Calculations on Be2Ga5P5Se2 (space group Imm2) with derived from a search for surface states (r2SCAN) yield a share of the crystal's semilocal gap that the face keeps of 100 %.

Calculations on VO (space group Cmcm) with r2SCAN+U yield a largest atomic moment of 2.15 μB, a magnetisation of 0.00 T and a lead of parallel spins over the best other order of -423 meV per magnetic atom.